First-principles data

Crystal  Symmetry  Case  Functional  Remark  Result
BaZn3Ga  I4mm  (100) surface, 9.0 Å film  r²SCAN  -  avg. NN distance rNN 2.720 Å; film thickness measured between the outermost atomic centers 7.094 Å; shortest nearest-neighbor distance 2.463 Å
trigonal Ba2SrAg6 intermetallic  P-31m  neutral interstitial carbon, 27-atom cell  r²SCAN  -  maximum change in position of a host atom 0.467 Å
hexagonal SrRh4Ga6 intermetallic  P-6m2  neutral interstitial hydrogen, 33-atom cell  MS-B86bl  -  density of states N(E) averaged over approximately EF ± 0.4 eV 0.391 states/eV per atom
tetragonal Ti2Pt2Pd intermetallic  P4/mbm  (100) surface plane, 7.3 Å film  HSE06  -  calculated VBM–CBM gap 0.00 eV
trigonal Au3Cu5Sn8 intermetallic  P3m1  -  HISS  -  density of states N(E) averaged over approximately EF ± 0.4 eV 0.274 states/eV per atom
tetragonal SrHfPd2 intermetallic  P4/mmm  -  r2SCAN-L  -  density of states N(E) averaged over approximately EF ± 0.4 eV 0.593 states/eV per atom
BaThSb2  R-3m  (11-20) surface, 11.5 Å film  HSE06  -  conduction band minimum below the vacuum level 3.28 eV
rhombohedral calcium uranate  -  -  HISS+SOC  -  calculated VBM–CBM gap 4.38 eV
Ti2AlN  P63/mmc  -  r²SCAN  -  density of states N(E) averaged over approximately EF ± 0.4 eV 0.427 states/eV per atom
rhombohedral ordered Cd0.25Zn0.75Se0.5Te0.5(11-20) slab  R3m  4.2 Å film  vdW-DF3-opt1  doubtful: it includes the strain energy of another functional's geometry  specific surface energy 0.35 J m-2
SrCa2ZnN  Pmmm  Na substituting for Sr, 1 in 6  r2SCAN+D3(BJ)  -  density of states N(E) averaged over approximately EF ± 0.4 eV 0.633 states/eV per atom
monoclinic AlB3PAs3  Pm  neutral arsenic vacancy (site 2 of 3), 32-atom cell  GFN1-xTB (tight binding)  -  density of states N(E) averaged over approximately EF ± 0.4 eV 0.125 states/eV per atom